Calculations on InGaAl₂N₄ (Amm2) (-1.5% (001) biaxial strain) with DFT-PBEsol yield an energy relative to the unstrained structure of 4.110 meV atom⁻¹ and an average in-plane normal stress (+ tensile, − compressive) of -3.577 GPa.

With EAM (force field), we obtain for MoPt2-type WPt₂ (+3% (001) biaxial strain) an energy relative to the unstrained structure of 19.83 meV atom⁻¹ and an average in-plane normal stress (+ tensile, − compressive) of 6.369 GPa.

With PET-OMAD-S (machine-learned potential), we obtain for CsRbSn2O3 (R-3m) (-0.8% biaxial strain in the (10-10) plane) an energy relative to the unstrained structure of 0.589 meV atom⁻¹ and an average in-plane normal stress (+ tensile, − compressive) of -0.467 GPa.

Calculations on Sr2PtAl (R3m) (+2% uniaxial strain along [11-20]) with MACE-MPA-0 (machine-learned potential) yield an energy relative to the unstrained structure of 1.310 meV atom⁻¹ and a uniaxial stress σ (positive in tension) of 0.636 GPa.

Calculations on GaInAsSb (P3m1) (+0.75% biaxial strain in the (11-20) plane) with PET-MAD-S 1.6 (machine-learned potential) yield an energy relative to the unstrained structure of 0.987 meV atom⁻¹ and an average in-plane normal stress (+ tensile, − compressive) of 0.749 GPa.

Calculations on ω-Nb (P6/mmm) (+3% uniaxial strain along [1-100]) with GFN1-xTB (tight binding) yield an energy relative to the unstrained structure of -0.720 meV atom⁻¹ and a uniaxial stress σ (positive in tension) of -0.125 GPa.

Calculations on GaAl₂P₂Sb (I4̄m2) (uniaxially strained by -3.6% along [001], zero transverse strain) with DFT-r2SCAN yield an energy relative to the unstrained structure of 11.43 meV atom⁻¹ and a uniaxial stress σ (positive in tension) of -4.370 GPa.

With PET-OMat-S (machine-learned potential), we obtain for Ba₂ScO₃F (P4/nmm) (under uniaxial strain of -0.8% in the [001] direction) an energy relative to the unstrained structure of 0.286 meV atom⁻¹ and a uniaxial stress σ (positive in tension) of -0.681 GPa.